* AgSn2Se3 [P-3m1]: r2SCAN+rVV10, for the best-conducting or the mean polarisation ħω_p of the lowest plasmon (most conductive polarisation or polarisation average) 1.08 eV
* Mo2TiSi6 [C222]: r2SCAN, for the best-conducting or the mean polarisation (remark: above a zero of ε1 at 0.40 eV that is too damped to count) ħω_p of the lowest plasmon (most conductive polarisation or polarisation average) 21.40 eV
* A15 IrTi3: r2SCAN, for the best-conducting or the mean polarisation (remark: above a zero of ε1 at 1.21 eV that is too damped to count) ħω_p of the lowest plasmon (most conductive polarisation or polarisation average) 10.46 eV
* SnSb3 [R-3m]: r2SCAN+rVV10, for the best-conducting or the mean polarisation (remark: above a zero of ε1 at 0.29 eV that is too damped to count) ħω_p of the lowest plasmon (most conductive polarisation or polarisation average) 15.00 eV
* Y3CaSe4 [Cmmm]: r2SCAN+rVV10, for the best-conducting or the mean polarisation ħω_p of the lowest plasmon (most conductive polarisation or polarisation average) 2.40 eV
* Pt7Sb [Fm-3m]: r2SCAN, for the best-conducting or the mean polarisation (remark: above a zero of ε1 at 5.63 eV that is too damped to count) ħω_p of the lowest plasmon (most conductive polarisation or polarisation average) 23.67 eV
* ZrRh2Si [Pnma]: r2SCAN, for the best-conducting or the mean polarisation (remark: above a zero of ε1 at 0.57 eV that is too damped to count) ħω_p of the lowest plasmon (most conductive polarisation or polarisation average) 19.87 eV
* Zr3O2 [R-3c]: r2SCAN, for the best-conducting or the mean polarisation (remark: above a zero of ε1 at 0.24 eV that is too damped to count) ħω_p of the lowest plasmon (most conductive polarisation or polarisation average) 14.91 eV
* InBi2S4 [R-3m]: r2SCAN+rVV10, for the best-conducting or the mean polarisation (remark: above a zero of ε1 at 0.44 eV that is too damped to count) ħω_p of the lowest plasmon (most conductive polarisation or polarisation average) 16.73 eV
* Sn7Ni2Ca3 [Cmmm]: r2SCAN+rVV10, for the best-conducting or the mean polarisation (remark: above a zero of ε1 at 2.21 eV that is too damped to count) ħω_p of the lowest plasmon (most conductive polarisation or polarisation average) 13.43 eV
* Zr3Si [P4_2/n]: r2SCAN, for the best-conducting or the mean polarisation (remark: above a zero of ε1 at 2.76 eV that is too damped to count) ħω_p of the lowest plasmon (most conductive polarisation or polarisation average) 17.16 eV
* Co5Si2B [I4/mcm]: r2SCAN, for the best-conducting or the mean polarisation (remark: above a zero of ε1 at 0.76 eV that is too damped to count) ħω_p of the lowest plasmon (most conductive polarisation or polarisation average) 21.52 eV
* Ti3CO2 [Fddd]: r2SCAN, for the best-conducting or the mean polarisation (remark: above a zero of ε1 at 3.47 eV that is too damped to count) ħω_p of the lowest plasmon (most conductive polarisation or polarisation average) 11.50 eV
* Al2Mo3GeSi3 [I4mm]: r2SCAN+rVV10, for the best-conducting or the mean polarisation (remark: above a zero of ε1 at 0.99 eV that is too damped to count) ħω_p of the lowest plasmon (most conductive polarisation or polarisation average) 20.53 eV
* CoMnGe [Pnma]: r2SCAN, for the best-conducting or the mean polarisation (remark: above a zero of ε1 at 0.46 eV that is too damped to count) ħω_p of the lowest plasmon (most conductive polarisation or polarisation average) 19.63 eV
* fluorite-type CoSi2: r2SCAN, for the best-conducting or the mean polarisation (remark: above a zero of ε1 at 1.92 eV that is too damped to count) ħω_p of the lowest plasmon (most conductive polarisation or polarisation average) 21.05 eV
* WTi2Si2 [P4/mbm]: r2SCAN, for the best-conducting or the mean polarisation (remark: above a zero of ε1 at 0.38 eV that is too damped to count) ħω_p of the lowest plasmon (most conductive polarisation or polarisation average) 20.34 eV
* Pd3Ge4 [R-3m], wavelength: 633, thickness: 10: PBEsol, for the best-conducting or the mean polarisation ħω_p of the lowest plasmon (most conductive polarisation or polarisation average) 16.20 eV
* Ti5Al3C [P63/mcm], wavelength: 633, thickness: 10: PBEsol, for the best-conducting or the mean polarisation (remark: above a zero of ε1 at 3.83 eV that is too damped to count) ħω_p of the lowest plasmon (most conductive polarisation or polarisation average) 16.29 eV
* ScHfSn [P4/nmm]: r2SCAN, for the best-conducting or the mean polarisation (remark: above a zero of ε1 at 1.13 eV that is too damped to count) ħω_p of the lowest plasmon (most conductive polarisation or polarisation average) 15.06 eV
* Zr6MnZn5 [P4/mmm], wavelength: 555, thickness: 200: r2SCAN, for the best-conducting or the mean polarisation (remark: above a zero of ε1 at 0.48 eV that is too damped to count) ħω_p of the lowest plasmon (most conductive polarisation or polarisation average) 15.22 eV
* Hf2CN [R-3m]: r2SCAN, for the best-conducting or the mean polarisation (remark: above a zero of ε1 at 2.32 eV that is too damped to count) ħω_p of the lowest plasmon (most conductive polarisation or polarisation average) 22.39 eV
* β-V2N: r2SCAN, for the best-conducting or the mean polarisation (remark: above a zero of ε1 at 0.53 eV that is too damped to count) ħω_p of the lowest plasmon (most conductive polarisation or polarisation average) 13.94 eV
* CrTiVTe4 [Cm], wavelength: 633, thickness: 10: r2SCAN, for the best-conducting or the mean polarisation (remark: above a zero of ε1 at 5.90 eV that is too damped to count) ħω_p of the lowest plasmon (most conductive polarisation or polarisation average) 17.64 eV
* RuEr3C4 [Immm]: r2SCAN, for the best-conducting or the mean polarisation (remark: above a zero of ε1 at 0.79 eV that is too damped to count) ħω_p of the lowest plasmon (most conductive polarisation or polarisation average) 17.48 eV
* Ga6Pd4Ba [P-6m2]: r2SCAN, for the best-conducting or the mean polarisation (remark: above a zero of ε1 at 3.07 eV that is too damped to count) ħω_p of the lowest plasmon (most conductive polarisation or polarisation average) 12.66 eV
* ScYSe2 [R3m]: r2SCAN, for the best-conducting or the mean polarisation (remark: above a zero of ε1 at 0.23 eV that is too damped to count) ħω_p of the lowest plasmon (most conductive polarisation or polarisation average) 17.61 eV
* Ga2CoY [Cmcm], wavelength: 633, thickness: 10: r2SCAN, for the best-conducting or the mean polarisation (remark: above a zero of ε1 at 1.55 eV that is too damped to count) ħω_p of the lowest plasmon (most conductive polarisation or polarisation average) 14.26 eV
* Zr5S7 [P-1]: r2SCAN, for the best-conducting or the mean polarisation (remark: above a zero of ε1 at 2.45 eV that is too damped to count) ħω_p of the lowest plasmon (most conductive polarisation or polarisation average) 20.04 eV
* InHg8 [I4/mmm]: r2SCAN, for the best-conducting or the mean polarisation (remark: above a zero of ε1 at 1.32 eV that is too damped to count) ħω_p of the lowest plasmon (most conductive polarisation or polarisation average) 8.67 eV
* HfTiPd6 [P63/mmc]: r2SCAN, for the best-conducting or the mean polarisation (remark: above a zero of ε1 at 0.57 eV that is too damped to count) ħω_p of the lowest plasmon (most conductive polarisation or polarisation average) 9.42 eV
* PtNi7Si8 [P-1]: r2SCAN, for the best-conducting or the mean polarisation (remark: above a zero of ε1 at 1.26 eV that is too damped to count) ħω_p of the lowest plasmon (most conductive polarisation or polarisation average) 20.29 eV